DFT (r2SCAN) run on InAl3Sb4 (indium aluminum antimonide) in No. 25, uniaxial ε_[100] = +1.6%, ε_⊥ = 0 finished: lowest optical phonon frequency at Γ (imaginary shown as negative) = 49.73 1/cm, average high-frequency dielectric constant = 11.27, static refractive index n(0) averaged over directions = 3.357
DFT (PBEsol) run on Ga4AlBN6 in No. 146, +2% uniaxial strain parallel to [0001] finished: lowest optical phonon frequency at Γ (imaginary shown as negative) = 158.6 1/cm, average high-frequency dielectric constant = 5.660, static refractive index n(0) averaged over directions = 2.379, Δn (n_e − n_o) = 0.098
PET-MAD-S 1.6 (machine-learned potential) run on Cd3SnS2Se2 in No. 65, lattice parameters set to Pb3SnS2Se2 values finished: lowest optical phonon frequency at Γ (imaginary shown as negative) = -118.7 1/cm
DFT (PBEsol) run on SnSi2Ge2 in No. 8, under 0.5 GPa finished: lowest optical phonon frequency at Γ (imaginary shown as negative) = 51.79 1/cm
r2SCAN+rVV10 run on WMoS4 (tungsten molybdenum sulfide) in No. 160 finished: lowest optical phonon frequency at Γ (imaginary shown as negative) = 27.66 1/cm
DFT (PBEsol) run on TaIrGe in F-43m, -2% biaxial strain in the (110) plane finished: lowest optical phonon frequency at Γ (imaginary shown as negative) = 179.4 1/cm, average high-frequency dielectric constant = 18.38, static refractive index n(0) averaged over directions = 4.287
hybrid DFT (HSE06) run on Ca2PdAu intermetallic in No. 225, (110) biaxial strain, ε = -0.5% finished: lowest optical phonon frequency at Γ (imaginary shown as negative) = 48.08 1/cm
DFT (PBEsol) run on Ba3Ca in P-6m2 finished: lowest optical phonon frequency at Γ (imaginary shown as negative) = 23.68 1/cm
DFT (PBEsol) run on V3Ta2NbC6 (vanadium tantalum niobium carbide) in No. 99 finished: lowest optical phonon frequency at Γ (imaginary shown as negative) = 84.85 1/cm
DFT (PBEsol) run on Sr3SeO6 in R-3 finished: lowest optical phonon frequency at Γ (imaginary shown as negative) = 89.76 1/cm, average high-frequency dielectric constant = 3.901, static refractive index n(0) averaged over directions = 1.975, Δn (n_e − n_o) = -0.016
r2SCAN+D3(BJ) run on YHCl2 in No. 194, lattice parameters set to LaHCl2 values finished: lowest optical phonon frequency at Γ (imaginary shown as negative) = 17.97 1/cm
DFT (PBEsol) run on CaZnGe (calcium zinc germanide) in No. 129 finished: lowest optical phonon frequency at Γ (imaginary shown as negative) = 86.63 1/cm, basal-plane resistivity due to electron-phonon scattering at 300 K = 38.99 μΩ-cm, c-axis resistivity due to electron-phonon scattering at 300 K = 157.7 μΩ-cm, electron-phonon coupling strength λ = 0.284, electronic mean free path at T = 300 K = 7.941 nm